DFT results

interstitial H near the interface of Si3N4 on the polar faces of GaN, 5.0 Å into the amorphous Si3N4 from interface 1, the Ga face, (0001), of GaN against Si3N4, bonded to 1 N at charge +1, bonded to 1 Si at charge -1 / TASK (remark: one site in one model; shallow levels aren't counted; its depth differs with its charge) / energetically favoured charge state with EF at the top of the GaN valence band: 1 e / lowest-energy charge state with the Fermi level at the GaN CBM: -1 e
an O vacancy with added Cl near the interface of SiO2 on the polar faces of GaN, 0.7 Å into the amorphous SiO2 from interface 1, the Ga face, (0001), of GaN against SiO2 / DFT-HSE06 (remark: one site in one model; shallow levels aren't counted; includes a wider rearrangement of the stack) / energetically favoured charge state with EF at the top of the GaN valence band: 1 e / lowest-energy charge state with the Fermi level at the GaN CBM: -1 e
an N dangling bond (backed by three Ga) with Se in place of the N near the interface of Al2SiO5 on GaN(0001), 1.2 Å into the GaN from interface 2, the N face, (000-1), of GaN against Al2SiO5 / HISS (remark: one site in one model; shallow levels aren't counted; includes a wider rearrangement of the stack; the carrier is trapped on other atoms nearby) / energetically favoured charge state with EF at the top of the GaN valence band: 1 e / lowest-energy charge state with the Fermi level at the GaN CBM: 0.00 e
N vacancy complexed with F near the interface of coherently strained Al0.25Ga0.75N on GaN(0001), 1.0 Å into the Al0.25Ga0.75N from interface 1, the Ga face, (0001), of GaN against Al0.25Ga0.75N / TASK (remark: one site in one model; shallow levels aren't counted) / energetically favoured charge state with EF at the top of the GaN valence band: 2 e / lowest-energy charge state with the Fermi level at the GaN CBM: 0.00 e
interstitial O near the interface of Al2O3 on GaN(0001), 0.0 Å into the GaN from interface 2, the N face, (000-1), of GaN against Al2O3, bonded to 3 Ga at charge +2, bonded to 3 Al at charge -2 / HISS (remark: one site in one model; shallow levels aren't counted; includes a wider rearrangement of the stack; the defect moves or rebonds away from this site; its depth differs with its charge) / energetically favoured charge state with EF at the top of the GaN valence band: 2 e / lowest-energy charge state with the Fermi level at the GaN CBM: -2 e
gallium vacancy near the heterointerface of pseudomorphic Al0.5Ga0.5N grown on GaN(0001), 3.6 Å into the GaN from interface 1, the Ga face, (0001), of GaN against Al0.5Ga0.5N, at a site bonded to 4 N / DFT-r2SCAN (remark: one site in one model; shallow levels aren't counted; the defect moves or rebonds away from this site) / energetically favoured charge state with EF at the top of the GaN valence band: 3 e / lowest-energy charge state with the Fermi level at the GaN CBM: -3 e